First-principles data

[rev-vdW-DF2] SiCl₂* → SiCl* + Cl* on Si-terminated Mo₃Si(110) with 4.4 Cl nm⁻² preadsorbed, simulation cell of 1.35 nm² in the surface plane (remark: not checked against measurements): ΔE_rxn (species adsorbed separately) = -0.07 eV
[optB88-vdW//rev-vdW-DF2] the reaction AlH(CH3)2* → AlH(CH3)* + CH3* on Al/Co-terminated CoAl(110) precovered with 6.6 CH3 per nm², 0.91 nm² cell (remark: this method puts whole depositions too far uphill; the layer rearranges into a higher form than its reference, and a lower one may exist): ΔE_rxn (species adsorbed separately) = 0.27 eV